Formula; Space group; Case; Functional; Remark; Result
HfS2; Fd-3m; interstitial Hf, in the growth that favours it most; r2SCAN with HSE06 band edges; Its formation energy is below zero at every Fermi level, so either the crystal takes up this defect in bulk, or a competing phase that would limit it isn't listed; "formation energy with Fermi level at valence band top (charge +4) -5.77 eV; formation energy with Fermi level at valence band top (charge +3) -4.41 eV; formation energy with Fermi level at valence band top (charge +2) -3.01 eV; formation energy with Fermi level at valence band top (charge +1) -1.59 eV; formation energy with Fermi level at valence band top (charge 0) -0.17 eV"
Na2KBO3; Pmmn; Be-for-B substitution, in the growth that favours it most; r2SCAN with HSE06 band edges; further charges may be stable; "formation energy with Fermi level at valence band top (charge 0) 0.04 eV; formation energy with Fermi level at valence band top (charge -1) 2.41 eV"
2H-CuAlO2; P63/mmc; Si on Al's site, in the growth that favours it most; r2SCAN with HSE06 band edges; -; "formation energy with Fermi level at valence band top (charge +1) 0.28 eV; formation energy with Fermi level at valence band top (charge 0) 3.66 eV; formation energy with Fermi level at valence band top (charge -1) 7.42 eV"
CuSbS3; R-3; interstitial S, in the growth that favours it most; r2SCAN+rVV10 with HSE06 band edges; further charges may be stable; "formation energy with Fermi level at valence band top (charge 0) 1.28 eV; formation energy with Fermi level at valence band top (charge -1) 2.45 eV; formation energy with Fermi level at valence band top (charge -2) 3.79 eV"